DFT results

zinc-blende cadmium telluride (F-43m, No. 216) by r2SCAN -> compression modulus 41 GPa; vs measured: bulk modulus 42.1 GPa
TlHF2 (R-3m, No. 166) by LDA -> compression modulus 35 GPa
Ir2Sn (Pnma, No. 62) by r2SCAN -> compression modulus 235 GPa
K5AgO2Se (P4/mmm, No. 123), lattice fixed to that of K5AgO2Po by PET-MAD-S 1.6 (machine-learned potential) -> compression modulus 19 GPa
Mn5Pd (Amm2, No. 38) by SevenNet-0 (machine-learned potential) -> compression modulus 255 GPa
CsRbAgBi (P21/m) by MACE-MPA-0 (machine-learned potential) -> compression modulus 14 GPa
BaV3O8 (C2/m, No. 12) by SevenNet-0 (machine-learned potential) -> compression modulus 43 GPa
BiTl2FeO6 (R3, No. 146) by PBEsol (remark: not the ground state) -> compression modulus 123 GPa
ReCoIn (I4mm, No. 107) by MACE-MPA-0 (machine-learned potential) -> compression modulus 158 GPa
WCo2 (Fd-3m, No. 227) by EAM (force field) -> compression modulus 226 GPa
VSn2TaO8 (Immm) by MACE-MPA-0 (machine-learned potential) -> compression modulus 179 GPa
MoNi3 (Pmmn) by HSE06 -> compression modulus 256 GPa